Cu (Fm-3m), cleavage through a sheet of Zn on Cu sites in the (111) plane, 4.52 Zn per nm² or 1 per 4 primitive cells of the plane, neutral cell, cut between atomic planes 2.06 Å apart; r²SCAN+rVV10 on r²SCAN geometries (remark: the same calculation in r2SCAN missed its lab check); relaxed ΔW_sep per Zn atom (bulk-to-surface E_seg, negative if embrittling) -0.29 eV; relative change in relaxed W_sep vs. the pure crystal -5.6 %